Task: estimate the r2SCAN result for LuYO2(O2) [Cm].
Answer: net magnetic moment 0.0 μB per atom

Q: What does r2SCAN give for Sr6Ga2O8(NH2)F (112) [C2, no. 5] (remark: may be polar)?
A: The surface energy is 0.9 J/m².

Task: estimate the r2SCAN+rVV10 result for the (001) surface of MgScInS4 [P-4m2].
Answer: surface energy 0.7 J/m²

Q: What does r2SCAN give for a single copper impurity atom in Np4Zr5C5N4 [I4/mmm, no. 139]?
A: The heat of solution of Cu is 1.80 eV, the heat of solution of Cu at saturation is 1.85 eV, the change of volume by one atom of Cu is 10.5 Å³ and the excess of the heat at saturation over that from the element is 0.05 eV.